We ran rev-vdW-DF2 on N2 adsorbed on Cu(111) and found that its N–N bond length in the adsorbate is 1.10 angstrom.